First-principles data

Calculations on an In atom (bonded to 5 O at 2.08 to 2.25 Å) in amorphous In-Zn-O with In:Zn = 2:1 (non-defective cell, melt-quench realization 6) with HSE06 on r²SCAN geometries (remark: such values missed their lab check, which had only other elements; a learned potential made the glass; the sign means little, as η is near 1) yield a QCC C_Q for In-115 of 232 MHz.

With LAK on r²SCAN geometries, we obtain for an In atom (neighbours O at 2.05, 2.11, 2.11, 2.22 and 2.26 Å; nearest metal Ga at 2.91 Å; 2.28 Å from the defect) at an O vacancy (charge +2; the missing O was bonded to 1 In and 2 Ga; nearest metals In at 2.3 Å, Ga at 2.3 Å, Ga at 2.4 Å, In at 2.9 Å and In at 3.4 Å) in amorphous In-Ga-Zn oxide (In:Ga:Zn = 3:2:1) (remark: such values missed their lab check, which had only other elements; a learned potential made the glass; includes a lasting rearrangement of the glass; the sign means little, as η is near 1) a QCC C_Q for In-115 of -256 MHz and an asymmetry ηQ of the quadrupole coupling tensor of 0.97.

Calculations on an In atom (bonded to 6 O; 3.89 Å from the defect) at an O vacancy with one H 4.3 Å away (charge -1; as H on metal; the missing O was bonded to 2 In and 1 Ga; the metals nearest to the vacant site are In at 1.8 Å, In at 2.0 Å, In at 2.2 Å, In at 2.3 Å and In at 3.8 Å) in amorphous In-Ga oxide (In:Ga = 2:1) with DFT-r2SCAN (remark: such values missed their lab check, which had only other elements; a learned potential made the glass; it may ionize in a larger cell; metals trap two of the electrons, and in HSE06 such forms are almost never as stable as charge +1) yield a QCC C_Q for In-115 of -176 MHz and an asymmetry ηQ of the quadrupole coupling tensor of 0.49.

Calculations on an In atom (with a share of the trapped electrons; neighbours O at 2.11, 2.18 and 2.20 Å; nearest metal Zn at 2.90 Å; 1.57 Å from the defect) at an O vacancy (charge 0; the missing O was bonded to 2 In and 2 Zn; nearest metals In at 1.6 Å, Zn at 1.9 Å, In at 2.2 Å, Zn at 2.7 Å and In at 3.8 Å) in amorphous In-Zn-O with In:Zn = 5:1 with LAK on r²SCAN geometries (remark: such values missed their lab check, which had only other elements; a learned potential made the glass; it may ionize in a larger cell) yield a QCC C_Q for In-115 of -135 MHz and an asymmetry ηQ of the quadrupole coupling tensor of 0.70.

Calculations on an In atom (bonded to 5 O; 3.23 Å from the defect) at interstitial H (charge -1; as a hydroxyl; nearest metals In at 2.6 Å, In at 2.6 Å, In at 2.9 Å, In at 3.2 Å and In at 3.5 Å) in amorphous In-Ga-O with In:Ga = 3:1 with DFT-r2SCAN (remark: such values missed their lab check, which had only other elements; a learned potential made the glass; metals trap two of the electrons, and in HSE06 such forms are almost never as stable as charge +1) yield a QCC C_Q for In-115 of 335 MHz and an asymmetry ηQ of the quadrupole coupling tensor of 0.19.